According to rev-vdW-DF2, the band of the symmetric Si-H stretch of SiH2 bonded to two Si (one mode per cell) at the reacting site before the step SiH2* → Si* + H2(g) (bridging the two atoms of one dimer (Si and Si)) on (001)-oriented silicon (2×1 surface, bare apart from the active site) (lateral cell size 2.4 nm²) has a harmonic vibrational wavenumber ν̃ of 2121 cm-1.

According to rev-vdW-DF2, the band of the C-H stretch of CH2 bonded to C and N (the lower in wavenumber of 2 such; 5 modes per cell) at the reacting site after the step N-H* + Hf(NEtMe)4 → N-Hf(NEtMe)3* + HNEtMe on α-cristobalite SiO2(101) at a coverage of 4.9 NH2 nm⁻² (lateral cell size 1.6 nm²) (remark: such values missed their lab check in r2SCAN+rVV10; one of several forms of this termination; the product may have lower forms) has an intensity-weighted ⟨ν̃_harm⟩ of 2833 cm-1.